Task: estimate the DFT-r2SCAN result for orthorhombic Sr₃GaAlSi₂ [Imm2, No. 44].
Answer: resistivity–mean free path product along the worst axis 333 ×10⁻¹⁶ Ω m²

Task: estimate the DFT-r2SCAN result for tetragonal WFe₅ [P4/mmm, No. 123].
Answer: avg. Im ε_inter for λ from 800 to 2500 nm 45

Q: What does r2SCAN+rVV10 give for monoclinic BaYAgTe₂Se [C2/m, No. 12]?
A: The ΔE_hull is 30 meV per atom, the cohesion energy is 4.49 eV/atom, the ρ_calc is 6.06 g/cm³ and the formation energy with SOC is -1.580 eV/atom.

Q: What does DFT-r2SCAN give for orthorhombic Mg₃Cu [Pnma, No. 62]?
A: The closest Mg–Cu contact distance is 2.65 Å.

Task: estimate the DFT-r2SCAN result for Zr2Co2Zn3 [C2/m].
Answer: per-atom electron population of the occupied Zr(4d) states 3.4, normalized first moment of the occupied Zr 4d projected density of states about E_F -2.13 eV, per-atom electron population of the occupied Co(3d) states 7.9, normalized first moment of the occupied Co 3d projected density of states about E_F -2.19 eV, per-atom electron population of the occupied Zn(3d) states 9.9 and normalized first moment of the occupied Zn 3d projected density of states about E_F -7.44 eV

Task: estimate the DFT-r2SCAN result for rhombohedral Y₂FeAl₃ [R3̄m, No. 166].
Answer: calculated band gap 0.00 eV

Task: estimate the DFT-r2SCAN result for hexagonal GdTa₇O₁₉ [P6̄c2, No. 188].
Answer: per-atom electron population of the occupied Gd(5d) states 1.0, centre of gravity of the occupied Gd 5d states with respect to the top of the valence band -2.77 eV, per-atom electron population of the occupied Gd(4f) states 7.1, centre of gravity of the occupied Gd 4f states with respect to the top of the valence band -2.79 eV, per-atom electron population of the occupied Ta(5d) states 2.3 and centre of gravity of the occupied Ta 5d states with respect to the top of the valence band -3.77 eV

Task: estimate the DFT-r2SCAN result for tetragonal ZrTa [P4/nmm, No. 129].
Answer: partial DOS of Zr 4d states at E_F per eV and Zr atom 1.24 and partial DOS of Ta 5d states at E_F per eV and Ta atom 0.87

Q: What does r2SCAN shifted to the HSE06 gap give for Pr2PtO4 [Cmce] (remark: 4f levels left out)?
A: The calculated excess of the optical onset over the energy gap is 0.78 eV, the direct optical absorption onset E_onset at 10 μm⁻¹ is 2.83 eV, the direct absorption coefficient at 589 nm is 0.012 per μm and the limiting efficiency of a 0.5-micrometre-thick solar cell based on the direct absorption spectrum is 5.2 %.

Task: estimate the DFT-r2SCAN result for monoclinic Y₂PtGa₃ [Cm, No. 8].
Answer: hyperbolic window width 0.00 eV and avg. Im ε_inter for λ from 800 to 2500 nm 33

Q: What does DFT-r2SCAN give for tetragonal Ti₉Zn₂Al [P4/mmm, No. 123]?
A: The unscreened intraband plasma energy is 2.63 eV, the lowest-energy plasmon is 15.84 eV, the negative of the ratio of the real to the imaginary part of the permittivity at 633 nm is 0.18, the opaque-surface solar absorptance α_sol is 39 %, the luminous transmittance of a 10 nm thick film is 24 % and the hyperbolic window width is 0.00 eV.

Task: estimate the r2SCAN+rVV10 result for triclinic RbAg₂CeCl₈ [P1̄, No. 2].
Answer: closest Ag–Cl contact distance 2.45 Å, closest Ce–Cl contact distance 2.61 Å and closest Rb–Cl contact distance 3.27 Å

Task: estimate the r2SCAN+rVV10 shifted to the HSE06 gap result for rhombohedral PbBi₆PtI₁₂ [R3̄, No. 148].
Answer: calculated excess of the optical onset over the energy gap 0.39 eV, direct optical absorption onset E_onset at 10 μm⁻¹ 2.28 eV, direct absorption coefficient at 589 nm 1.1 per μm and limiting efficiency of a 0.5-micrometre-thick solar cell based on the direct absorption spectrum 18.4 %

Task: estimate the r2SCAN+rVV10 result for C13H15N5O2S [P-1].
Answer: formation energy -0.17 eV/atom

Q: What does DFT-r2SCAN give for hexagonal Y₃Mg₃PdSi₂ [P6̄2m, No. 189]?
A: The electronic density of states at the Fermi level N(E_F) is 0.32 per eV per atom.

Task: estimate the DFT-r2SCAN result for TiTaMn2Ir2Al2 [P-4m2].
Answer: size of the Ta NMR quadrupolar coupling C_Q 107 MHz, maximum tantalum nuclear quadrupole resonance (NQR) frequency 22.2 MHz, EFG tensor eigenvalue V_zz for Mn -5.45 ×10²¹ V/m², electric field gradient asymmetry η at the manganese nucleus 0.80, size of the Mn NMR quadrupolar coupling C_Q 43.4 MHz and maximum manganese nuclear quadrupole resonance (NQR) frequency 11.9 MHz

Q: What does r2SCAN shifted to the HSE06 gap give for tetragonal Ca₂AlTaO₆ [P4mm, No. 99]?
A: The zero-frequency electronic refractive index is 1.99, the high-frequency dielectric constant ε_∞ is 3.96, the refractive index at 589 nm is 2.03, the static electronic birefringence is 0.066, the birefringence value (Δn) at λ = 589 nm is 0.074 and the Abbe value is 33.

Q: What does r2SCAN+U give for triclinic manganic carbonate (Mn₂(CO₃)₃) [P1, No. 1]?
A: The electron density-of-states effective mass is 3.3 m0, the effective conduction band density of states (300 K) is 1.5e+20 per cm³, the energy distance to the next-lowest conduction band with the same spin orientation is 0.25 eV, the effective mass of holes is 32 m0, the hole density-of-states effective mass is 12 m0 and the VB effective density of states at room temperature is 9.9e+20 per cm³.

Q: What does r2SCAN+U give for tetragonal Mg₁₄CoMnO₁₆ [P4/mmm, No. 123]?
A: The ΔE_hull is 9 meV per atom and the ρ_calc is 3.90 g/cm³.

Task: estimate the r2SCAN+rVV10 result for triclinic C₆H₇IN₂S [P1̄, No. 2].
Answer: E(VB) − E(VB−1) 0.02 eV

Q: What does DFT-r2SCAN give for LiNbO3 [Pnma]?
A: The ΔE_hull is 38 meV per atom, the cohesion energy is 6.07 eV/atom and the ρ_calc is 4.66 g/cm³.
In experiments on LiNbO3 (R3c), the density is 4.7 g/cm³ (single crystal, Li-deficient).

Task: estimate the r2SCAN+SOC result for orthorhombic C₁₄H₁₈N₃OP [Cmc2₁, No. 36].
Answer: SOC-induced valence-band spin splitting 0.00 meV and magnitude of the conduction-band spin splitting 0.00 meV

Q: What does DFT-r2SCAN give for tetragonal BaAc₂BeS₅ [I4/mcm, No. 140]?
A: The per-atom electron population of the occupied Ba(5p) states is 6.0, the centre of gravity of the occupied Ba 5p states with respect to the top of the valence band is -12.20 eV, the per-atom electron population of the occupied Ac(6d) states is 1.8, the per-atom electron population of the occupied Ac(5f) states is 0.5, the centre of gravity of the occupied Ac 5f states with respect to the top of the valence band is -2.59 eV and the per-atom electron population of the occupied S(3p) states is 4.8.

Task: estimate the DFT-r2SCAN result for rhombohedral Au₂GaBi [R3̄m, No. 166].
Answer: electronic density of states at the Fermi level N(E_F) 0.40 per eV per atom